compound; system; functional; remark; result
Ne + W system (two neutral atoms in free space); lowest electronic state found, relative to the separate atoms; scalar-relativistic CCSD(T); not checked against measurements; "interatomic potential at 0.3 Å 4540.1 eV; interatomic potential at 0.35 Å 3010.1 eV; interatomic potential at 0.4 Å 2077.4 eV; interatomic potential at 0.45 Å 1480.5 eV; interatomic potential at 0.5 Å 1076.5 eV; interatomic potential at 0.6 Å 585.1 eV"
an isolated pair of neutral Ti and Br atoms; lowest electronic state found, relative to the separate atoms; scalar-relativistic MP2; not checked against measurements; "interatomic potential at 1.5 Å 12.16 eV; interatomic potential at 1.6 Å 6.770 eV; interatomic potential at 1.8 Å 0.149 eV; interatomic potential at 2 Å -2.492 eV; interatomic potential at 2.2 Å -3.479 eV"
Si + Ti system (two neutral atoms in free space); lowest electronic state found, relative to the separate atoms; scalar-relativistic r²SCAN; not checked against measurements; "interatomic potential at 0.15 Å 10702.2 eV; interatomic potential at 0.2 Å 6123.7 eV; interatomic potential at 0.25 Å 3880.1 eV; interatomic potential at 0.3 Å 2662.0 eV; interatomic potential at 0.35 Å 1827.6 eV; interatomic potential at 0.4 Å 1279.5 eV"
Mg + Kr system (two neutral atoms in free space); lowest electronic state found, relative to the separate atoms; scalar-relativistic Hartree-Fock; not checked against measurements; "interatomic potential at 0.5 Å 912.5 eV; interatomic potential at 0.6 Å 534.0 eV; interatomic potential at 0.7 Å 315.0 eV; interatomic potential at 0.8 Å 195.8 eV; interatomic potential at 0.9 Å 129.3 eV; interatomic potential at 1 Å 89.64 eV"